[RPBE on r2SCAN geometries] niobium diboride [P6/mmm], substitutional iridium on the niobium site (remark: not checked against measurements): solution energy (against bulk Ir and bulk Nb) = 3.36 eV
[RPBE on r2SCAN+rVV10 geometries] short-circuited TiC(111)/Hf0.5Zr0.5O2(001)/TiC(111) capacitor with a polar Pca2_1 film and Ti-terminated electrodes, 8 cation planes thick, ordered alloy, rock-salt TiC strained to fit the film, abrupt single-domain model, polarization counted from cubic fluorite, polarized from bottom to top, with one O moved from the film's outermost layer into the electrode at the bottom interface, one per 79 Å², neutral cell (remark: the same calculation in r2SCAN+rVV10 missed its lab check; an electrode reconstructed; the defect may be spread over several sites; the film became distorted at an interface): energy to move that O into the electrode = 1.00 eV
[PBEsol on HSE06 geometries] antiferrodistortive strontium titanium trioxide, substitutional osmium on the titanium site, charge +2, spin 1, about C1 symmetry, nucleus: Os with 6 O at 1.87 to 1.96 Å, part of the defect and with the most spin (remark: transition-metal guests' couplings missed their lab check; much of the isotropic part may be the PAW potential's error; the PAW potential made test molecules' isotropic parts too large; some of the distortion may be the host's own; the orbital term is left out, and may be large; the isotropic part lacks core polarization): isotropic ¹⁸⁹Os hyperfine coupling a = -195 MHz
[DD-PBE0 on HSE06 geometries] m-zirconium(IV) oxide, substitutional scandium on the zirconium site, charge +1, spin 1, about C1 symmetry, nucleus: O with 1 Sc at 2.19 Å and 2 Zr at 2.19 to 2.30 Å, 2.73 Å from the atom with the most spin (remark: a lower, rearranged state exists): isotropic ¹⁷O hyperfine coupling a = -23.7 MHz, axial ¹⁷O hyperfine coupling b (A∥ = a + 2b) = -56.5 MHz, quadrupole coupling eQVzz/h of ¹⁷O = -13.2 MHz, net spin on the atom (in its Voronoi cell) = 0.804 electrons